[hybrid DFT (HSE06)] C4H3NO4S4 (P21/c): computed minimum direct energy gap = 2.24 eV, computed band gap with SOC = 2.01 eV
[hybrid DFT (HSE06)] Ba2SnTe5 (Pnma): computed minimum direct energy gap = 0.20 eV, computed band gap with SOC = 0.19 eV, computed SOC-corrected minimum direct gap = 0.19 eV
[hybrid DFT (HSE06)] Ra2ScIrO6 (Fm-3m): computed minimum direct energy gap = 1.04 eV
[hybrid DFT (HSE06)] ordered Cs0.75K0.25Br (Cmmm): computed minimum direct energy gap = 5.48 eV, computed band gap with SOC = 5.29 eV, computed SOC-corrected minimum direct gap = 5.29 eV
[hybrid DFT (HSE06)] C7H3Cl2N (C2/m): computed minimum direct energy gap = 4.27 eV, computed band gap with SOC = 4.12 eV
[hybrid DFT (HSE06)] NdYI6 (C2) (remark: 4f levels left out): computed minimum direct energy gap = 3.45 eV, computed band gap with SOC = 3.11 eV, computed SOC-corrected minimum direct gap = 3.32 eV
[hybrid DFT (HSE06)] SrTiV2O8 (C2/m): computed minimum direct energy gap = 3.90 eV, computed band gap with SOC = 3.82 eV
[hybrid DFT (HSE06)] KLi2ReBr8 (P-1): computed minimum direct energy gap = 0.78 eV
[GW (G0W0 from r²SCAN)] Cs2ZrO3 (caesium zirconate) (Cmcm): computed minimum direct energy gap = 6.19 eV, QP weight at the VBM = 0.76, quasiparticle renormalization factor Z at the CBM = 0.85, computed band gap with SOC = 6.15 eV, computed SOC-corrected minimum direct gap = 6.18 eV
[hybrid DFT (HSE06)] Y2HfO5 (Pnma): computed minimum direct energy gap = 5.29 eV, computed band gap with SOC = 5.30 eV, computed SOC-corrected minimum direct gap = 5.30 eV
[hybrid DFT (HSE06)] KMn(CN)3 (P21/c): computed minimum direct energy gap = 2.14 eV
[hybrid DFT (HSE06)] Au2SeBr3 (P-1): computed minimum direct energy gap = 0.87 eV, computed band gap with SOC = 0.76 eV, computed SOC-corrected minimum direct gap = 0.85 eV
[r²SCAN+rVV10] Rb2NaCmBr6 (Fm-3m): computed minimum direct energy gap = 3.84 eV
[hybrid DFT (HSE06)] Li2PaSe3 (Immm): computed minimum direct energy gap = 2.10 eV
[hybrid DFT (HSE06)] Li4Ag3SrF12 (Im-3): computed minimum direct energy gap = 3.67 eV
[hybrid DFT (HSE06)] Sr3Fe2WO9 (C2/m): computed minimum direct energy gap = 2.80 eV, computed band gap with SOC = 2.78 eV